amorphous Si–Ge–Nb–Ga–O (18.2 at.% Si, 6.3 at.% Ge, 5 at.% Nb, 3.6 at.% Ga and 66.9 at.% O) / r²SCAN+rVV10 (remark: a learned potential made the glass) / harmonic specific heat at 100 K: 0.236 J/(g K) / harmonic specific heat at 150 K: 0.353 J/(g K) / harmonic specific heat at 200 K: 0.448 J/(g K) / harmonic specific heat at 250 K: 0.525 J/(g K) / harmonic specific heat at 300 K: 0.588 J/(g K) / harmonic specific heat at 400 K: 0.681 J/(g K)
amorphous AgSe (atomic ratio Ag:Se = 24:76) / r²SCAN+rVV10 (remark: a learned potential made the glass; this method failed its lab check; its conductivities tend to be low) / thermal conductivity (Allen-Feldman, 300 K): 0.189 W/mK / thermal diffusivity at 300 K: 0.119 mm²/s
amorphous Si–Ta–Al–O–N (16.5 at.% Si, 15.1 at.% Ta, 3.5 at.% Al, 42.1 at.% O and 22.7 at.% N) / HSE06 (remark: a learned potential made the glass) / calculated band gap E_g including band-tail states: 3.368 eV
amorphous Si–O–B–Ba–Na–K (21.79 at.% Si, 59.97 at.% O, 6.78 at.% B, 0.97 at.% Ba, 6.53 at.% Na and 3.96 at.% K) / r²SCAN+rVV10 (remark: a learned potential made the glass) / mean Z*_B: 2.11 e / mean Z*_Ba: 2.52 e / mean Z*_K: 1.18 e / mean Z*_Na: 1.07 e / mean Z*_O: -1.59 e / mean Z*_Si: 3.07 e
amorphous Si–Al–O (21.4 at.% Si, 14.3 at.% Al and 64.3 at.% O) / r²SCAN+rVV10 (remark: a learned potential made the glass; this method failed its lab check; its conductivities tend to be low) / thermal conductivity (Allen-Feldman, 300 K): 0.931 W/mK / thermal diffusivity at 300 K: 0.509 mm²/s
amorphous FeTaBP (atomic ratio Fe:Ta:B:P = 60:6:10:24) / r²SCAN (remark: a learned potential made the glass) / dens.: 7.61 g/cm3
amorphous Al–Zr–La–O (18.1 at.% Al, 11.7 at.% Zr, 7.9 at.% La and 62.3 at.% O) / r²SCAN+rVV10 (remark: a learned potential made the glass; this method failed its lab check; its conductivities tend to be low) / thermal conductivity (Allen-Feldman, 300 K): 0.912 W/mK / thermal diffusivity at 300 K: 0.391 mm²/s
amorphous Ta58Ga42 oxide / r²SCAN+rVV10 (remark: a learned potential made the glass; this method failed its lab check; its conductivities tend to be low) / κ_AF at 600 K: 0.794 W/mK
amorphous ZrTaSi (atomic ratio Zr:Ta:Si = 70:14:16) / r²SCAN (remark: a learned potential made the glass; this method failed its lab check) / total thermal conductivity at 600 K: 9.32 W/mK
amorphous Hf–La–Zr–O (21.4 at.% Hf, 10.9 at.% La, 2.8 at.% Zr and 64.9 at.% O) / r²SCAN+rVV10 (remark: a learned potential made the glass) / Cahill-Pohl lower limit to the thermal conductivity at 300 K: 0.83 W/mK / high-temperature minimum thermal conductivity (Cahill model): 0.90 W/mK / compressional wave velocity: 4.52 km/s / transverse elastic wave velocity: 2.39 km/s
amorphous Al53B26Na12Si9 oxide / r²SCAN+rVV10 (remark: a learned potential made the glass) / mean Z*_Al: 2.67 e / mean Z*_B: 2.12 e / mean Z*_Na: 1.11 e / mean Z*_O: -1.67 e / mean Z*_Si: 3.06 e
amorphous Sb39Ge22Se39 / r²SCAN+rVV10 (remark: a learned potential made the glass) / harmonic specific heat at 100 K: 0.198 J/(g K) / harmonic specific heat at 150 K: 0.229 J/(g K) / harmonic specific heat at 200 K: 0.243 J/(g K) / harmonic specific heat at 250 K: 0.250 J/(g K) / harmonic specific heat at 300 K: 0.255 J/(g K) / harmonic specific heat at 400 K: 0.259 J/(g K)